DFT results

tetragonal V$_3$O$_7$ in I4/mmm, No. 139 by HSE06 hybrid DFT => calculated bandgap E$_g$ for a single spin orientation 3.18 eV
monoclinic CuMg$_2$WO$_6$ in P2$_1$/c, No. 14 by r2SCAN meta-GGA => shear modulus 70.1 GPa, modulus of elasticity in tension 178 GPa, Poisson's ratio 0.27, ρ$_{calc}$ 6.16 g/cm^3, hydrostatic bulk modulus 110 GPa, elastic anisotropy (universal index) 1.0